Simulation summary

cubic Te₃MoO₁₂ [Im-3m] was studied in DFT (LDA) (remark: doubtful), where its hole conductivity effective mass (directional harmonic mean) equals 1.249 m_0.